{"formula": "alpha-Al2O3", "sg": "R-3c", "case": "C on O's site, neutral, 2 unpaired electrons, 1e20 defects/cm³", "xc": "HSE06 (partly with r2SCAN force constants) + T-matrix and Boltzmann transport", "remark": "the same calculation in r2SCAN missed its lab check; leaves out scattering by the defect's spin or reorientation", "mean phonon-defect scattering rate (2 THz) [ns⁻¹]": 0.12, "mean phonon-defect scattering rate (3 THz) [ns⁻¹]": 0.68, "mean phonon-defect scattering rate (4 THz) [ns⁻¹]": 2.3, "mean phonon-defect scattering rate (6 THz) [ns⁻¹]": 18, "mean phonon-defect scattering rate (8 THz) [ns⁻¹]": 59, "mean phonon-defect scattering rate (12 THz) [ns⁻¹]": 80}
{"formula": "zinc-blende GaP", "sg": "F-43m", "case": "Ru on Ga's site, charge +1, no free-carrier scattering, 1e20 defects/cm³", "xc": "HSE06 (partly with r2SCAN force constants) + T-matrix and Boltzmann transport", "remark": "the same calculation in r2SCAN missed its lab check on dopants that give free carriers; the defect's scattering is probably a little low; from a small supercell, whose images affect the defect strongly", "mean phonon-defect scattering rate (0.5 THz) [ns⁻¹]": 0.0024, "mean phonon-defect scattering rate (1 THz) [ns⁻¹]": 0.033, "mean phonon-defect scattering rate (1.5 THz) [ns⁻¹]": 0.17, "mean phonon-defect scattering rate (2 THz) [ns⁻¹]": 1.1, "mean phonon-defect scattering rate (3 THz) [ns⁻¹]": 15}
{"formula": "monoclinic gallium(III) oxide", "case": "Ga-site vanadium, octahedral Ga site, charge +2, no free-carrier scattering, 1e20 defects/cm³", "xc": "PBEsol (partly with r2SCAN force constants) + T-matrix and Boltzmann transport", "remark": "the same calculation in r2SCAN missed its lab check on dopants that give free carriers; the defect's scattering is probably a little low; the change in the bonds probably reaches beyond the atoms calculated; the longest shear waves are probably too slow", "mean phonon-defect scattering rate (1 THz) [ns⁻¹]": 1.1}
{"formula": "zinc blende ZnSe", "sg": "F-43m", "case": "vacant Zn lattice site, charge -2, no free-carrier scattering, 1e20 defects/cm³", "xc": "r2SCAN + T-matrix and Boltzmann transport", "remark": "this method missed its lab check on dopants that give free carriers; the defect's scattering is probably a little low; a lower structure may have been missed; this charge state may not be the stable one", "mean phonon-defect scattering rate (0.5 THz) [ns⁻¹]": 0.17, "mean phonon-defect scattering rate (1 THz) [ns⁻¹]": 3.5, "mean phonon-defect scattering rate (1.5 THz) [ns⁻¹]": 22, "mean phonon-defect scattering rate (2 THz) [ns⁻¹]": 47, "mean phonon-defect scattering rate (3 THz) [ns⁻¹]": 88}
{"formula": "zinc-blende InAs", "sg": "F-43m", "case": "Au on In's site, neutral, 2 unpaired electrons, 1e20 defects/cm³", "xc": "HSE06 (partly with r2SCAN force constants) + T-matrix and Boltzmann transport", "remark": "the same calculation in r2SCAN missed its lab check; leaves out scattering by the defect's spin or reorientation; from a small supercell, whose images affect the defect strongly", "mean phonon-defect scattering rate (0.5 THz) [ns⁻¹]": 2.1, "mean phonon-defect scattering rate (1 THz) [ns⁻¹]": 200, "mean phonon-defect scattering rate (1.5 THz) [ns⁻¹]": 64, "mean phonon-defect scattering rate (2 THz) [ns⁻¹]": 62}
{"formula": "wurtzite ZnO", "sg": "P63mc", "case": "Ba on Zn's site, neutral, 1e20 defects/cm³", "xc": "HSE06 (partly with r2SCAN force constants) + T-matrix and Boltzmann transport", "remark": "the same calculation in r2SCAN missed its lab check", "mean phonon-defect scattering rate (1.5 THz) [ns⁻¹]": 130, "mean phonon-defect scattering rate (2 THz) [ns⁻¹]": 130, "mean phonon-defect scattering rate (3 THz) [ns⁻¹]": 56, "mean phonon-defect scattering rate (4 THz) [ns⁻¹]": 52}
{"formula": "zinc blende gallium arsenide", "case": "B interstitial defect, charge -1, no free-carrier scattering, 1e20 defects/cm³", "xc": "PBEsol (partly with r2SCAN force constants) + T-matrix and Boltzmann transport", "remark": "the same calculation in r2SCAN missed its lab check on dopants that give free carriers; the defect's scattering is probably a little low; from a small supercell, whose images affect the defect strongly", "mean phonon-defect scattering rate (0.5 THz) [ns⁻¹]": 0.36, "mean phonon-defect scattering rate (1 THz) [ns⁻¹]": 11, "mean phonon-defect scattering rate (1.5 THz) [ns⁻¹]": 93, "mean phonon-defect scattering rate (2 THz) [ns⁻¹]": 100, "mean phonon-defect scattering rate (3 THz) [ns⁻¹]": 110, "mean phonon-defect scattering rate (4 THz) [ns⁻¹]": 45}
{"formula": "diamond-cubic germanium", "case": "substitutional Sr, charge -2, Sr relaxed off the site, like an interstitial beside a vacancy, no free-carrier scattering, 1e20 defects/cm³", "xc": "HSE06 (partly with r2SCAN force constants) + T-matrix and Boltzmann transport", "remark": "the same calculation in r2SCAN missed its lab check on dopants that give free carriers; from a small supercell, whose images affect the defect strongly; rough, as an atom is too loosely held to be harmonic", "mean phonon-defect scattering rate (0.5 THz) [ns⁻¹]": 1.2, "mean phonon-defect scattering rate (1 THz) [ns⁻¹]": 12, "mean phonon-defect scattering rate (1.5 THz) [ns⁻¹]": 63, "mean phonon-defect scattering rate (2 THz) [ns⁻¹]": 140, "mean phonon-defect scattering rate (3 THz) [ns⁻¹]": 110, "mean phonon-defect scattering rate (4 THz) [ns⁻¹]": 57}
{"formula": "zinc blende indium phosphide", "sg": "F-43m", "case": "In-site K, charge -2, K relaxed off the site, no free-carrier scattering, 1e20 defects/cm³", "xc": "HSE06 (partly with r2SCAN force constants) + T-matrix and Boltzmann transport", "remark": "the same calculation in r2SCAN missed its lab check on dopants that give free carriers; the defect's scattering is probably a little low", "mean phonon-defect scattering rate (0.5 THz) [ns⁻¹]": 0.24, "mean phonon-defect scattering rate (1 THz) [ns⁻¹]": 6.4, "mean phonon-defect scattering rate (1.5 THz) [ns⁻¹]": 130, "mean phonon-defect scattering rate (2 THz) [ns⁻¹]": 80, "mean phonon-defect scattering rate (3 THz) [ns⁻¹]": 60}
{"formula": "wurtzite beryllium oxide", "sg": "P6₃mc", "case": "Be-site C, charge -2, C relaxed off the site, like an interstitial beside a vacancy, no free-carrier scattering, 1e20 defects/cm³", "xc": "PBEsol (partly with r2SCAN force constants) + T-matrix and Boltzmann transport", "remark": "the same calculation in r2SCAN missed its lab check on dopants that give free carriers; the defect's scattering is probably a little low", "mean phonon-defect scattering rate (3 THz) [ns⁻¹]": 5.5, "mean phonon-defect scattering rate (4 THz) [ns⁻¹]": 28, "mean phonon-defect scattering rate (6 THz) [ns⁻¹]": 270, "mean phonon-defect scattering rate (8 THz) [ns⁻¹]": 210, "mean phonon-defect scattering rate (12 THz) [ns⁻¹]": 200, "mean phonon-defect scattering rate (16 THz) [ns⁻¹]": 190}